Simulation summary

Task: estimate the r2SCAN result for antiperovskite InHo3N.
Answer: polarization contrast in reflectance at 633 nm 0 points, imaginary part of the interband dielectric function averaged over 800–2500 nm 3.4, mean absorption cross section per unit volume of a small sphere in water at wavelengths from 700 to 1350 nm 1.75 μm² per μm³ and mean absorption cross section per unit volume of a small sphere in water at wavelengths from 400 to 700 nm 14.0 μm² per μm³

Task: estimate the r2SCAN result for intermetallic Cs12Rb3Au4 in Im-3m, No. 229.
Answer: polarization contrast in reflectance at 633 nm 0 points and color coordinate difference a* − b* -1.0

Q: What does r2SCAN give for ZnSc4N3 (zinc scandium nitride) in P63/mmc, No. 194?
A: The polarization contrast in reflectance at 633 nm is 28 points, the imaginary part of the interband dielectric function averaged over 800–2500 nm is 21.2, the mean absorption cross section per unit volume of a small sphere in water at wavelengths from 700 to 1350 nm is 12.2 μm² per μm³ and the mean absorption cross section per unit volume of a small sphere in water at wavelengths from 400 to 700 nm is 21.9 μm² per μm³.

Q: What does r2SCAN give for intermetallic Ba2PtGa in R3m, No. 160?
A: The polarization contrast in reflectance at 633 nm is 31 points, the imaginary part of the interband dielectric function averaged over 800–2500 nm is 27.1, the mean absorption cross section per unit volume of a small sphere in water at wavelengths from 700 to 1350 nm is 7.8 μm² per μm³ and the mean absorption cross section per unit volume of a small sphere in water at wavelengths from 400 to 700 nm is 36.2 μm² per μm³.

Task: estimate the r2SCAN result for Sr3Os2O9 (strontium osmium oxide) in R-3m, No. 166.
Answer: polarization contrast in reflectance at 633 nm 3 points and color coordinate difference a* − b* 5.1

Q: What does r2SCAN give for InZr2S4 (indium zirconium sulfide) in P2/m, No. 10?
A: The polarization contrast in reflectance at 633 nm is 5 points, the imaginary part of the interband dielectric function averaged over 800–2500 nm is 1.7, the mean absorption cross section per unit volume of a small sphere in water at wavelengths from 700 to 1350 nm is 8.7 μm² per μm³ and the mean absorption cross section per unit volume of a small sphere in water at wavelengths from 400 to 700 nm is 9.7 μm² per μm³.

Task: estimate the r2SCAN result for 2H-TaSe2.
Answer: polarization contrast in reflectance at 633 nm 3 points

Q: What does r2SCAN give for LaReN3 (lanthanum rhenium nitride) in R-3c, No. 167?
A: The polarization contrast in reflectance at 633 nm is 1 points.

Q: What does r2SCAN give for HgSbAs in R3m, No. 160?
A: The polarization contrast in reflectance at 633 nm is 3 points.

Task: estimate the r2SCAN result for Ti4O3N in Pm-3m, No. 221.
Answer: polarization contrast in reflectance at 633 nm 0 points and color coordinate difference a* − b* -4.9

Task: estimate the r2SCAN result for La5Se7 (lanthanum selenide) in C2/m, No. 12.
Answer: polarization contrast in reflectance at 633 nm 2 points

Q: What does PBEsol give for Sc2ZrN3 (scandium zirconium nitride) in Immm, No. 71 (wavelength: 633, thickness: 10)?
A: The polarization contrast in reflectance at 633 nm is 3 points, the mean absorption cross section per unit volume of a small sphere in water at wavelengths from 400 to 700 nm is 9.4 μm² per μm³, the mean absorption cross section per unit volume of a small sphere in water at wavelengths from 700 to 1350 nm is 31.5 μm² per μm³ and the imaginary part of the interband dielectric function averaged over 800–2500 nm is 0.8.

Q: What does PBEsol give for KBaCu2Te4 (potassium barium copper telluride) in I4mm, No. 107 (wavelength: 633, thickness: 10)?
A: The polarization contrast in reflectance at 633 nm is 15 points and the color coordinate difference a* − b* is 20.2.

Q: What does r2SCAN give for La3Al2O7 (lanthanum aluminum oxide) in I4/mmm, No. 139?
A: The polarization contrast in reflectance at 633 nm is 8 points and the color coordinate difference a* − b* is 13.7.

Task: estimate the r2SCAN result for ZrTiN2 in P4/mmm.
Answer: polarization contrast in reflectance at 633 nm 0 points, imaginary part of the interband dielectric function averaged over 800–2500 nm 3.8, mean absorption cross section per unit volume of a small sphere in water at wavelengths from 700 to 1350 nm 1.65 μm² per μm³ and mean absorption cross section per unit volume of a small sphere in water at wavelengths from 400 to 700 nm 49.3 μm² per μm³

Task: estimate the PBEsol result for LiCu2Ge in Fm-3m (wavelength: 633, thickness: 10).
Answer: polarization contrast in reflectance at 633 nm 0 points and color coordinate difference a* − b* 19.2

Q: What does r²SCAN+rVV10 give for Mg3Bi2O (magnesium bismuth oxide) in Cmcm, No. 63?
A: The polarization contrast in reflectance at 633 nm is 49 points, the imaginary part of the interband dielectric function averaged over 800–2500 nm is 8.5, the mean absorption cross section per unit volume of a small sphere in water at wavelengths from 700 to 1350 nm is 5.3 μm² per μm³ and the mean absorption cross section per unit volume of a small sphere in water at wavelengths from 400 to 700 nm is 20.6 μm² per μm³.

Task: estimate the r2SCAN result for La3Ta2N6 (lanthanum tantalum nitride) in I4/mmm, No. 139.
Answer: polarization contrast in reflectance at 633 nm 5 points

Q: What does r²SCAN+rVV10 give for Sc2TiN3 (scandium titanium nitride) in I4/mmm, No. 139?
A: The polarization contrast in reflectance at 633 nm is 1 points.

Task: estimate the r2SCAN result for InNb2O6 in C2/m.
Answer: polarization contrast in reflectance at 633 nm 26 points and color coordinate difference a* − b* 28.8

Task: estimate the r2SCAN result for In3S4 in R-3m.
Answer: polarization contrast in reflectance at 633 nm 26 points

Task: estimate the r2SCAN result for YZr2N3 (yttrium zirconium nitride) in P-3m1, No. 164.
Answer: polarization contrast in reflectance at 633 nm 6 points, imaginary part of the interband dielectric function averaged over 800–2500 nm 17.4, mean absorption cross section per unit volume of a small sphere in water at wavelengths from 700 to 1350 nm 2.2 μm² per μm³ and mean absorption cross section per unit volume of a small sphere in water at wavelengths from 400 to 700 nm 51.8 μm² per μm³

Q: What does r2SCAN give for LaSc2S4 in Cmcm?
A: The polarization contrast in reflectance at 633 nm is 8 points, the imaginary part of the interband dielectric function averaged over 800–2500 nm is 7.9, the mean absorption cross section per unit volume of a small sphere in water at wavelengths from 700 to 1350 nm is 14.2 μm² per μm³ and the mean absorption cross section per unit volume of a small sphere in water at wavelengths from 400 to 700 nm is 2.0 μm² per μm³.

Task: estimate the r²SCAN+rVV10 result for CaY2O2 (calcium yttrium oxide) in I4/mmm, No. 139.
Answer: polarization contrast in reflectance at 633 nm 10 points, imaginary part of the interband dielectric function averaged over 800–2500 nm 6.1, mean absorption cross section per unit volume of a small sphere in water at wavelengths from 700 to 1350 nm 22.6 μm² per μm³ and mean absorption cross section per unit volume of a small sphere in water at wavelengths from 400 to 700 nm 39.2 μm² per μm³

Q: What does r2SCAN give for Ba3Ru2O7 (barium ruthenium oxide) in I4/mmm, No. 139?
A: The polarization contrast in reflectance at 633 nm is 1 points, the imaginary part of the interband dielectric function averaged over 800–2500 nm is 5.5, the mean absorption cross section per unit volume of a small sphere in water at wavelengths from 700 to 1350 nm is 20.3 μm² per μm³ and the mean absorption cross section per unit volume of a small sphere in water at wavelengths from 400 to 700 nm is 4.9 μm² per μm³.

Task: estimate the r²SCAN+rVV10 result for TlSn2Se3 (thallium tin selenide) in Immm, No. 71.
Answer: polarization contrast in reflectance at 633 nm 1 points

Q: What does r2SCAN give for Sc5AsSe5 in C2/m, No. 12?
A: The polarization contrast in reflectance at 633 nm is 2 points and the color coordinate difference a* − b* is 8.6.

Task: estimate the r²SCAN+rVV10 result for Sn4Se4I in I4/m, No. 87.
Answer: polarization contrast in reflectance at 633 nm 11 points

Task: estimate the r²SCAN+U result for LiNi4O5 (lithium nickel oxide) in I4/m, No. 87 (wavelength: 633, thickness: 10).
Answer: polarization contrast in reflectance at 633 nm 24 points, mean absorption cross section per unit volume of a small sphere in water at wavelengths from 400 to 700 nm 9.8 μm² per μm³, mean absorption cross section per unit volume of a small sphere in water at wavelengths from 700 to 1350 nm 22.9 μm² per μm³ and imaginary part of the interband dielectric function averaged over 800–2500 nm 7.2

Q: What does r2SCAN give for ZrSeBr in Pmmn?
A: The polarization contrast in reflectance at 633 nm is 20 points.

Q: What does r2SCAN give for MgHf2N3 (magnesium hafnium nitride) in Pnma, No. 62?
A: The polarization contrast in reflectance at 633 nm is 57 points.

Task: estimate the r2SCAN result for AlBaGeF in P4/nmm, No. 129.
Answer: polarization contrast in reflectance at 633 nm 5 points, imaginary part of the interband dielectric function averaged over 800–2500 nm 2.1, mean absorption cross section per unit volume of a small sphere in water at wavelengths from 700 to 1350 nm 1.43 μm² per μm³ and mean absorption cross section per unit volume of a small sphere in water at wavelengths from 400 to 700 nm 3.3 μm² per μm³